CaPd2Sb2 in P4/nmm; DFT-r2SCAN; nearest-neighbour bond length d(Pd–Sb) 2.59 Å; nearest-neighbour bond length d(Ca–Pd) 3.41 Å
BiAu2La in Fm-3m, #225; r²SCAN+rVV10; stiffness coefficient c11 95.4 GPa; stiffness coefficient c12 82.1 GPa; stiffness coefficient c44 29.7 GPa
RhLuF6 in Fm-3m, #225; DFT-r2SCAN; 2p orbital population per F atom (occupied states) 5.6; F 2p-band center vs. VBM (occupied states) -4.32 eV
BaMn2As2 (barium manganese arsenide) in I4/mmm, #139; DFT-r2SCAN; abs(CQ) for Mn 17.7 MHz; max. NQR freq. (Mn) 5.32 MHz; electric field gradient (EFG) Vzz at arsenic nuclei -1.07 ×10²¹ V/m²; asymmetry parameter η of the As EFG tensor 0.00; abs(CQ) for As 8.05 MHz; max. NQR freq. (As) 4.03 MHz
Zr6Zn5Sn in Immm; DFT-r2SCAN; 450 nm reflectance 49 %; 550 nm reflectance 48 %; 633 nm reflectance 51 %; 650 nm reflectance 52 %
IrCr2FeO8 in Cmmm, #65; r²SCAN+U; ⟨ε2^inter⟩ (800–2500 nm) 12
Cs2ThBr2Cl4 in C2/m; r²SCAN+rVV10; abs(CQ) for Th 1083 MHz; max. NQR freq. (Th) 297 MHz; electric field gradient (EFG) Vzz at bromine nuclei 6.33 ×10²¹ V/m²; asymmetry parameter η of the Br EFG tensor 0.52; abs(CQ) for Br 47.3 MHz; max. NQR freq. (Br) 24.7 MHz
ZrRuSn in P-62m; DFT-r2SCAN; perceptual lightness L* 78; CIELAB red-green coordinate a* 0.00; CIELAB b* (+ yellow, − blue) 0.00; CIELAB chroma C* 1